CdPb₂I₆ (P3m1, #156)
functional: PET-OMat-S (machine-learned potential)
remark: doubtful: it includes the strain energy of another functional's geometry
formation energy: -0.75 eV/atom

Al₆Co₇Ti₄ (Im-3m, #229)
functional: MACE-MPA-0 (machine-learned potential)
formation energy: -0.36 eV/atom

ZnF₂ (Fm-3m, #225)
functional: revPBE
formation energy: -2.03 eV/atom
experimental value: ZnF2 (tetragonal, P42/mnm): formation enthalpy -764 kJ/mol

AlScCu₂O₄ (P-3m1, #164)
functional: SevenNet-0 (machine-learned potential)
formation energy: -2.19 eV/atom

TiSnS4 (P-3m1)
functional: vdW-DF
formation energy: -1.07 eV/atom

Eu2Zn5Si3 (P4mm)
functional: PBE+U
formation energy: -0.35 eV/atom

SnZrHf₂S₈ (I-42m, #121)
functional: MACE-MPA-0+D3(BJ) (machine-learned potential)
formation energy: -1.25 eV/atom

Mg2SnSiO6 (R3)
functional: SevenNet-0+D3(BJ) (machine-learned potential)
formation energy: -2.50 eV/atom

In₃Sc₄N₇ (R-3m, #166), R-3m order with 14% unlike pairs
functional: DFT (r2SCAN)
remark: doubtful: it includes the strain energy of another functional's geometry
formation energy: -1.23 eV/atom

ReSnSeTe₃ (P3m1, #156)
functional: DFT (LDA)
remark: doubtful: it includes the strain energy of another functional's geometry
formation energy: 0.09 eV/atom

VZrHf₂Si₄ (Pmm2, #25)
functional: DFT-PBEsol
formation energy: -0.49 eV/atom

TiZr₂Ba₃O₉ (P4/mmm, #123)
functional: MACE-MPA-0 (machine-learned potential)
formation energy: -3.31 eV/atom